Computed values

ZnS(110) (B3 structure) with a partially dissociated H$_2$S layer (1:1 with surface Zn, one-third present as SH + H), band of the bend of SH bonded to Si and Zn (the lower in wavenumber of 2 such; one mode per cell) at the reacting site after the step S-H* + SiMe3(NMe2) → S-SiMe3* + HNMe2, 1.2 nm² supercell by PBEsol (remark: not checked against measurements; the product may have lower forms) -> surface-normal component of the infrared intensity per cell 0.8 km/mol
bare Ir(111), band of the bend of CH bonded to two C and Pt (mixed with the C-C stretch of CH bonded to two C and Pt; the 2nd highest in wavenumber of 4 such; one mode per cell) at the reacting site after the step Pt(MeCp)Me3 → C9H15Pt* + H* (Pt(MeCp)Me3 dissociates at a C-H bond of the ring's methyl), 1.0 nm² cell by r2SCAN+rVV10 (remark: not checked against measurements; the product may have lower forms) -> surface-normal component of the infrared intensity per cell 0.4 km/mol
α-cristobalite SiO2(101) with 4.9 single silanols per nm², band of the O-H stretch of weakly hydrogen-bonded OH bonded to Si (the lower in wavenumber of 2 such; 2 modes per cell) at the reacting site before the step O-H* + MoCl5 → O-MoCl4* + HCl, 1.6 nm² cell by r2SCAN+rVV10 (remark: not checked against measurements) -> surface-normal component of the infrared intensity per cell 37 km/mol
amorphous InGaZnO$_4$ surface model (OH coverage = 6.9 nm⁻²), band of the bend of OH bonded to Ga (one mode per cell) at the reacting site before the step O-H* + Si2Cl6 → O-Si(SiCl3)Cl2* + HCl (SiCl3 = trichlorosilyl), 1.2 nm² supercell by r2SCAN+rVV10 (remark: not checked against measurements; one small patch, and a learned potential made the glass) -> surface-normal component of the infrared intensity per cell 15 km/mol
bare GaN(10-10), band of the skeletal bend at N bonded to two C and two Ga (mixed with the skeletal bend at Ga bonded to four N; rock of CH3 bonded to N; the higher in wavenumber of 2 such; one mode per cell) at the reacting site after the step Hf(NMe2)4 → Hf(NMe2)3* + NMe2*, 1.0 nm² cell by r2SCAN+rVV10 (remark: not checked against measurements; the product may have lower forms) -> surface-normal component of the infrared intensity per cell 0.5 km/mol
clean Si(001)-(2×1) surface, band of the wag of H bonded to Ge and Si (mixed with the torsion of GeH2 bonded to Ge; one mode per cell) at the reacting site after the step Ge2H6(g) → Ge2H5* + H* (at neighbouring atoms of two dimers in one row (bare Si and bare Ge)), 2.4 nm² supercell by rev-vdW-DF2 (remark: not checked against measurements; the product may have lower forms) -> surface-normal component of the infrared intensity per cell 0.1 km/mol
β-Si3N4(0001) with 6.0 NH2 and 6.0 NH per nm², band of the scissor of CH2 bonded to two C (2 modes per cell) at the reacting site after the step Ru(chd)(CO)3 → Ru(chd)(CO)2* + CO (chd = 1,3-cyclohexadiene), 1.5 nm² cell by rev-vdW-DF2 (remark: not checked against measurements; the product may have lower forms) -> surface-normal component of the infrared intensity per cell 1.1 km/mol
hydroxylated hexagonal La$_2$O$_3$(0001) at a coverage of 10.0 OH per nm², band of the La-O stretch of OH bonded to two La and Mo (mixed with the antisymmetric La-O stretch of O bonded to three La and Mo; one mode per cell) at the reacting site after the step O-H* + MoO2Cl2 → O-MoO2Cl* + HCl, 1.2 nm² supercell by rev-vdW-DF2 (remark: not checked against measurements; one of several forms of this termination; the product may have lower forms) -> surface-normal component of the infrared intensity per cell 9.9 km/mol